Computed values

* SiH3N(C(CH3)(NCH3))(CH3) adsorbed on Ni/Si-terminated NiSi(010) (axes b < a < c): detailed balance with unit sticking on r2SCAN+rVV10//rev-vdW-DF2 (remark: the same calculation in rev-vdW-DF2 missed its lab check on binding energies) base-10 logarithm of the desorption rate constant in s⁻¹ at 200 °C -5.7, base-10 logarithm of the desorption rate constant in s⁻¹ at 300 °C -1.2, base-10 logarithm of the desorption rate constant in s⁻¹ at 400 °C 2.0
* an isolated pair of neutral V and Ni atoms, lowest electronic state found, spin-unrestricted: scalar-relativistic r2SCAN ⟨S^2⟩ at 0.5 Å separation 0.76, ⟨S^2⟩ at 0.6 Å separation 3.77, ⟨S^2⟩ at 0.7 Å separation 3.78, ⟨S^2⟩ at 0.8 Å separation 3.78, ⟨S^2⟩ at 0.9 Å separation 3.79, ⟨S^2⟩ at 1 Å separation 3.80
* amorphous Al2O3 with 7.2 OH/nm², reaction O-H* + WCl5 → O-WCl4* + HCl at a full inhibitor layer of bis(dimethylamino)dimethylsilane (bound by SiMe2(NMe2)2 + H* → SiC4H12N* + C2H7N; 1.8 per nm²), lateral cell area: 1.11 nm²: optB88-vdW//r2SCAN+rVV10 (remark: not checked against measurements; one patch of a glass that a learned potential made; the slab has a lower form) reaction energy with the products still adsorbed, referenced to the separated reactants -1.08 eV, overall energy change of reaction from isolated reactants to isolated products -1.05 eV
* a-Si3N4 with 4.3 NH2/nm² and 4.3 NH/nm², reaction [C2H3O2]* + MoOF4 → F* + [C2H3O2]MoOF3 at a full inhibitor layer of acetic acid (bound by AcOH + NH2* → C2H3O2* + NH3; 4.3 per nm²), surface cell area 1.16 nm², p = 10 Pa: transition-state theory on rev-vdW-DF2//r2SCAN+rVV10 (remark: not checked against measurements; a higher saddle may lie on the way; an unconfirmed saddle; its edge-sharing tetrahedra may be unusually reactive; its electronic state is in doubt; one patch of a glass that a learned potential made; the by-product is still bonded; the slab has a lower form; with estimated vibrations) log10 of the site-normalized net reaction rate in s⁻¹ at 250 °C, with competing channels neglected -6.8, log10 of the site-normalized net reaction rate in s⁻¹ at 400 °C, with competing channels neglected -5.0, log10 of the site-normalized net reaction rate in s⁻¹ at 550 °C, with competing channels neglected -3.8